Formula  Space group  Case  Theory  Remark  Result  experiment
alpha-aluminum fluoride  R3̄c  -  optB88-vdW  -  Hill shear modulus 66.49 GPa; VRH-averaged elastic modulus E 133.0 GPa; C11 112.5 GPa; C12 -39.49 GPa; C13 35.37 GPa  -
YGaAl6N8  Pm  -  HSE06@PBE  -  computed minimum vertical band gap 4.596 eV  -
magnesium phosphide  P3̄m1  -  LDA  -  hole effective mass mh* harmonically averaged over directions 0.301 m_e  -
Ge₃Si  P4̄m2  ε_biax = -3% in the (100) plane, all other strains zero  LDA  -  lowest optical phonon frequency at Γ (imaginary shown as negative) 76.27 cm⁻¹  -
WSnNa₆O₈  P2  +1.2% (001) biaxial strain  r²SCAN  -  computed minimum vertical band gap 3.006 eV  -
carobbiite (potassium fluoride)  -  +1% strain applied along the [001] axis  r2SCAN+D3(BJ)-ATM  doubtful  hole effective mass mh* harmonically averaged over directions 2.861 m_e  -
tetragonal lead titanate  P4mm  P = 4 GPa  AM05  doubtful  me* 0.66 m_e  -
LaYO3  P-3m1  +1.2% biaxial strain in the (0001) plane  LDA  -  cell length a 3.807 Å; lattice parameter c 11.41 Å; calculated density 6.397 g cm⁻³; mean NN distance 2.323 Å; shortest O–X distance (X in the first shell) 2.226 Å; maximum first-shell O–neighbour separation r_max 2.846 Å  -
Hf₅B₄N  R3̄m  -  revTPSS  doubtful: it includes the strain energy of another functional's geometry  enthalpy of formation -0.78 eV/atom  -
PbGeCSi  P3m1  -  LDA  -  DOS within ~0.4 eV of EF 0.207 states/eV per atom  -
LiCH₃O₃  Pna2₁  -1.5% (001) biaxial strain  PBE+D3(BJ)  doubtful  hole effective mass mh* harmonically averaged over directions 4.957 m_e  -
Ni₃Ru₃P₄  Pmm2  -1.6% strain applied along the [001] axis  MACE-MPA-0 (machine-learned potential)  -  volume per atom 12.8 A^3/atom  -
GaY₂P₃  P6̄m2  -  PET-OMat-S (machine-learned potential)  -  volume per atom 21.4 A^3/atom  -
PbCsBrCl₂ perovskite  P4/mmm  -2% (100) biaxial strain  LDA  -  volume per atom 34.1 A^3/atom  -
Sr2MnO3  Immm  -  PBE  -  enthalpy of formation -2.38 eV/atom  -
HfTiN2  P-3m1  -  revPBE  -  N(EF) 0.409 states/eV per atom; mean carrier speed at the Fermi energy 4.134 10⁵ m/s  -
NbTaK₂O₆  R3m  -  r²SCAN  -  me* 0.65 m_e  -
Al₂NiCo  P4/mmm  +2.4% (100) biaxial strain  PET-OMAD-S (machine-learned potential)  -  lowest optical phonon frequency at Γ (imaginary shown as negative) 166.1 cm⁻¹  -
HgZn₃Se₄  Pm  -  PBEsol  -  calculated density 6.210 g cm⁻³; mean NN distance 2.461 Å; cell length a 6.677 Å; unit cell dimension b 4.048 Å; lattice parameter c 7.049 Å; conventional unit cell angle β 90.05 °  -
Al4Ga3P5As2  R3m  -  PET-OMAD-S (machine-learned potential)  -  lowest optical phonon frequency at Γ (imaginary shown as negative) 41.65 cm⁻¹  -
AlGaN₂  P3m1  -  PET-OMat-S+D3(BJ) (machine-learned potential)  -  enthalpy of formation -1.08 eV/atom  -
PdPtSi  P6₃/mmc  -  SevenNet-l3i5 (machine-learned potential)  -  volume per atom 14.6 A^3/atom  -
GaIn₃N₄  Pm  +1% (010) biaxial strain  PET-MAD-S 1.6+D3(BJ) (machine-learned potential)  -  volume per atom 14.5 A^3/atom  -
Mn₃CaCs₄F₁₂  R3̄m  -  PBE+U  -  cell length a 6.443 Å; lattice parameter c 31.65 Å  -
AuBiTe2O8  P2  at 12 GPa  SevenNet-0 (machine-learned potential)  -  volume per atom 12.8 A^3/atom  -
ZrHfSe₄  -  free-standing 2D crystal, uniaxial strain εyy = +1.2%, y in-plane and ⊥ shortest lattice vector  PBE  -  electron affinity 5.06 eV  -
GaInO₃  Cm  +2% strain applied along the [010] axis  PBEsol  -  hole effective mass mh* harmonically averaged over directions 1.971 m_e; E(ε) − E(0) 3.048 meV/atom; uniaxial tensile stress (negative in compression) 4.051 GPa  -
TaCu₃As₂I₂  Cmm2  -1.5% (010) biaxial strain  PBE  -  hole effective mass mh* harmonically averaged over directions 0.419 m_e  -
Fe5CoPtCu  P4/mmm  -  PBE  -  DOS within ~0.2 eV of EF 0.842 states/eV per atom; spin polarization near the Fermi level -42.44 %; largest atomic spin magnetic moment 2.591 μB  -
ScAlN2  C2/m  -  PBEsol  -  shortest Al–X distance (X in the first shell) 2.052 Å; maximum first-shell Al–neighbour separation r_max 2.178 Å  -
MoHfN₂  P3̄m1  -  RPBE  -  enthalpy of formation -0.87 eV/atom  -
alpha-tantalum  -  -  PBEsol  -  calculated density 17.00 g cm⁻³; mean NN distance 2.843 Å; cell length a 3.282 Å; mean distance d_avg of the 8 nearest atoms from the Ta site 2.843 Å  density = 16.6 g/cm³ (cubic), a = 3.3 Å (cubic)